Compound, Symmetry, Method, Volume [Å^3/atom]
ScSbSe, I4/mmm, optB88-vdW, 23.8